Calculated properties

RPBE-D3//r2SCAN+rVV10 run on dried amorphous SiO2 with strained, exposed Si sites, 1.4 free OH/nm² and adsorbed AlCl3, coverage 0.69 per nm², intact (remark: the same calculation in r2SCAN+rVV10 missed its lab check; one small patch, and a learned potential made the glass; counts from the monomer, though the vapour can be largely dimers; the surface is metastable, as it has a lower form; at best metastable, as a reacted form is lower in r2SCAN+rVV10) finished: E_ad (negative values indicate attraction to the surface) = -1.27 eV